Computed values

r²SCAN run on ordered Ga0.25Al0.75P (P-43m, cubic), rhodium on the gallium site (RhGa), alloy with ordered site occupancies (remark: this charge state isn't settled) finished: rhodium Bader net charge at a total defect charge of 0 = 0.06 e
r²SCAN run on sphalerite (zinc sulfide), rhodium on the zinc site (RhZn) finished: rhodium Bader net charge at a total defect charge of +2 = 0.65 e, rhodium Bader net charge at a total defect charge of +1 = 0.63 e, rhodium Bader net charge at a total defect charge of 0 = 0.60 e, rhodium Bader net charge at a total defect charge of -1 = 0.35 e